Computed values

With TASK, we obtain for a (1 1 0)-oriented surface of cubic NaO3Cl (9.3 Å thick) (remark: doubtful) a calculated band gap of 6.62 eV.

With PET-MAD-S 1.6 (machine-learned potential), we obtain for AgAu8Cu6 (R-3) a transverse sound velocity v_t of the polycrystalline aggregate of 1.304 km s⁻¹ and a Debye temperature (elastic) of 172.9 K.

With vdW-DF2, we obtain for Y4RuCu2Zn (R-3m) (remark: doubtful: it includes the strain energy of another functional's geometry) a formation energy of -0.41 eV per atom.

Calculations on a (0 1 0)-oriented surface of Mn3Fe2Co (Cmm2) (5.9 Å thick) with r2SCAN yield a net magnetization of 3.28 μB/atom.

With RPA@r2SCAN, we obtain for Cr3Si (Pm-3n) a formation energy of -0.28 eV per atom. In the lab, it shows a formation enthalpy of -33.7 kcal/mol (298 K).

Calculations on NbSn (Cmcm) with PET-OMat-S (machine-learned potential) yield a formation energy of -0.08 eV per atom.

With LDA, we obtain for the (010) surface of InGaAlP3 (Cc) (17.8 Å film) an electron affinity of 4.33 eV.

Calculations on Pb substituting for Cu (site 1 of 2) in Cu3PSe4 (Pmn21) (1 in 12) with HSE06 (remark: doubtful: it includes the strain energy of another functional's geometry) yield a ΔE_sub of 1.28 eV.